DFT results

HSE06 hybrid DFT gives Hf on La's site next to Sr on La's site in hexagonal La2O3 [P-3m1] (charge +1, spin 1/2, about C1 symmetry, nucleus: La with 7 O at 2.34 to 2.80 Å, 2.8 Å from the atom with the most spin) (remark: a lower, rearranged state exists; the isotropic part lacks core polarization) an eigenvalue of the ¹³⁹La hyperfine interaction tensor with the smallest absolute value of -18.6 MHz, an intermediate-magnitude principal value of the HFC tensor A(¹³⁹La) of -19.7 MHz and an eigenvalue of the ¹³⁹La hyperfine interaction tensor with the largest absolute value of -22.7 MHz.